Calculated properties

r2SCAN meta-GGA run on W₅B₂C₄(101̄0) surface in P6₃/mmc, hexagonal finished: surface energy γ = 3.8 J/m2
r2SCAN meta-GGA run on CuTa₃(111) surface in Pm3̄n, cubic finished: surface energy γ = 2.3 J/m2
r2SCAN meta-GGA run on Be₂B₂O₅ in Cmc2₁, orthorhombic finished: formation energy per atom = -2.7 eV per atom
HSE06+D3 run on ZnSi₂Te in I4̄2d, tetragonal finished: calculated smallest valence-to-conduction band separation at the same k-point = 0.62 eV, calculated E_gap with SO coupling = 0.21 eV, D_calc = 4.37 g/cm³, ΔE vs. competing phases = 669 meV atom⁻¹